First-principles data

Formula  Space group  Functional  Result
Na3PmDy2Te6  C2/m  r2SCAN+rVV10  m*$_{h}$,a 0.38 m0; hole effective mass along the b axis 0.38 m0; hole effective mass perpendicular to the ab plane 2.2 m0
SrPt$_{6}$Au$_{6}$ intermetallic  Immm, No. 71  DFT (r2SCAN)  mean atomic volume 18.1 Å³ per atom
CsMnBr$_{3}$ (cesium manganese bromide)  R$\bar{3}$m, No. 166  hybrid DFT (HSE06)  calculated E$_{g}$ 4.64 eV
Sr2SnSe3  P-3m1  r2SCAN+rVV10  shortest Sn–Se bond length 3.06 Å; shortest Sr–Se bond length 3.10 Å
VCo$_{3}$Ni$_{12}$ intermetallic  P4/mmm, No. 123  DFT (r2SCAN)  largest sphere-integrated spin magnetic moment 2.13 Bohr magnetons
Y$_{4}$InC$_{2}$Bi  P$\bar{6}$m2, No. 187  DFT (r2SCAN)  CIE 1976 lightness 75; CIE 1976 a* coordinate -2; yellowness (b*) 10; CIE 1976 a,b chroma 10
Sc$_{8}$NiSn$_{2}$ intermetallic  C2/m, No. 12  DFT (r2SCAN)  unscreened plasma frequency 1.83 eV; Fermi velocity v$_{F}$ (rms) 1.81 ×10⁵ m/s; electrical resistivity times electron MFP 28.6 ×10⁻¹⁶ Ω m²; lowest Drude plasma frequency 1.71 eV; Drude plasma energy (maximum over directions) 2.05 eV; resistivity × MFP along the best axis 22.9 ×10⁻¹⁶ Ω m²
In2Te2Se  I41md  r2SCAN+rVV10  electric field gradient (EFG) V$_{zz}$ at indium nuclei -9.18 ×10²¹ V/m²; quadrupole asymmetry parameter for indium 0.33; size of the In NMR quadrupolar coupling C$_{Q}$ 171 MHz; frequency of the uppermost In NQR line 28.3 MHz; electric field gradient (EFG) V$_{zz}$ at tellurium nuclei -15.5 ×10²¹ V/m²; quadrupole asymmetry parameter for tellurium 0.07
V3SiC  Cmcm  DFT (r2SCAN)  rigidity modulus 125 GPa; E-modulus 317 GPa; Poisson ratio 0.27; crystal density 5.59 g/cm³; bulk modulus −V(∂P/∂V) 228 GPa; universal anisotropy index (5G_V/G$_{R}$ + K$_{V}$/K$_{R}$ − 6) 0.68
NaAg2InCl6  R3  r2SCAN + spin-orbit coupling  valence-band spin splitting Δ$_{v}$ 9 meV; valence-band spin-splitting strength α$_{v}$ 0.10 eV Å; conduction-electron spin splitting 0.00 meV
NiCrO$_{4}$ (nickel chromium oxide)  Cmcm, No. 63  r2SCAN+U  m*$_{h}$,a 2.1 m0; hole effective mass along the b axis 2.5 m0; c-axis hole mass m$_{h}$,c 2.8 m0
Sc3CrC3  Cmcm  DFT (r2SCAN)  shortest Cr–C bond length 1.80 Å; shortest Sc–C bond length 2.26 Å
CrMnPt$_{6}$ intermetallic  P4/mmm, No. 123  DFT (r2SCAN)  Cr-projected spin moment magnitude from a calculation with spin-orbit coupling 3.10 Bohr magnetons; Mn-projected spin moment magnitude from a calculation with spin-orbit coupling 4.09 Bohr magnetons
TiNb$_{2}$Se$_{2}$S$_{4}$  R3m, No. 160  r2SCAN+rVV10  density of electronic states at ε$_{F}$ 0.33 per eV per atom
Cs$_{2}$CaI$_{3}$Br  Immm, No. 71  r2SCAN+rVV10  density of states effective mass for electrons 1.4 m0; CB effective density of states at 300 K 4.3e+19 cm^-3; gap to the next-higher conduction band 0.09 eV; hole effective mass 3.5 m0; density of states effective mass of holes 6.2 m0; effective DOS N$_{v}$ (T = 300 K) 3.9e+20 cm^-3
Y6SbS5  C2/m  DFT (r2SCAN)  density of states at the Fermi energy including spin-orbit interaction 0.40 per eV per atom